Computed values

Si on the Al sublattice at the metastable structure of the Σ5 (310)[001] symmetric tilt boundary in θ-CuAl2, substituting for Al 2.5 Å from the boundary plane, one solute atom per 0.91 nm² by DFT-r2SCAN (remark: not checked against measurements) -> E_seg vs. substitutional solute in bulk CuAl2 (E_seg < 0: segregation favored) -0.32 eV